Simulation summary

K$_{2}$Fe$_{2}$O$_{3}$ (P2$_{1}$/c, no. 14)
functional: r2SCAN+U
highest magnetic moment on any atom: 3.22 Bohr magnetons
volume magnetization μ$_{0M}$: 0.00 T
E(lowest non-FM order) − E(FM): -84 meV per magnetic atom

SrY$_{2}$S$_{2}$F$_{4}$ (I4/mmm, no. 139)
functional: AFQMC on cohesion (with the RPA's size correction)
atomisation energy per atom calculated with AFQMC: 5.79 eV atom⁻¹
proportion of the cohesion energy arising from correlation effects: 25 %

AgTiNbO$_{5}$ (Cm, no. 8)
functional: r²SCAN
average volume per atom: 12 Å3/atom

Zn4BeO5 (Cc)
functional: r²SCAN
magnetic moment per atom: 0.0 Bohr magnetons per atom

Sn$_{7}$Ge$_{3}$ (P-3, no. 147)
functional: r²SCAN
magnetic moment per atom: 0.0 Bohr magnetons per atom

Be7B2C3 (P63mc), (10-10) surface
functional: r²SCAN
specific surface energy: 1.7 J/m²

CdIn$_{2}$SnAs$_{4}$ (I-42m, no. 121), start: HSE06
functional: G0W0@HSE06 with spin-orbit coupling
energy margin of the class assignment at the G0W0 level: 0.28 eV
E$_{inv}$ (G0W0, negative for inverted bands): 0.28 eV

NiTaN2 (C2/m)
functional: r²SCAN
remark: the magnetic order is undecided
highest magnetic moment on any atom: 0.89 Bohr magnetons
volume magnetization μ$_{0M}$: 0.00 T
Fermi-level spin polarization magnitude: 0.00 %
E(lowest non-FM order) − E(FM): -1 meV per magnetic atom

LaAlO$_{3}$ (Cmcm, no. 63)
functional: r²SCAN
E$_{f}$: -3.4 eV atom⁻¹
observed: La2Al2O6 (R-3c): formation enthalpy -3588 kJ/mol, or -3.7185 eV/atom (298 K)

CsLiMnS2 (I-4m2)
functional: HSE06
calculated E$_{gap}$: 3.5 eV

Ca$_{2}$PbTe$_{3}$ (Immm, no. 71), light: 638, lifetime: 1, gap: HSE06, bands: semilocal
functional: AMSET (on r2SCAN's bands)
electron mobility μ$_{n}$ in the solar cell: 52.3 cm2/V·s
μ$_{p}$ in the cell: 60.6 cm2/V·s

rhombohedral FeF3 (R-3c)
functional: r2SCAN+U
maximal altermagnetic spin-splitting energy: 0.14 eV
altermagnetic (AM) stabilisation energy ΔE = min(E$_{non}$-AM) − min(E$_{AM}$): 41.4 meV per magnetic atom

SrAl$_{3}$Ge$_{2}$ (R-3m, no. 166)
functional: r²SCAN
average volume per atom: 23 Å3/atom

Sr$_{3}$CoNbN$_{4}$ (P-42m, no. 111)
functional: r²SCAN
E$_{f}$: -0.8 eV atom⁻¹

brownmillerite Sr$_{2}$Fe$_{2}$O$_{5}$ (Ima2, no. 46)
functional: HSE06 fit to orders, Monte Carlo
remark: classical, and 766 K with the quantum factor
T_N (HSE06, fit to magnetic configurations): 547 K
observed: Néel temperature 700 K

L10 NiPd
functional: r²SCAN
magnetic moment per atom: 0.6 Bohr magnetons per atom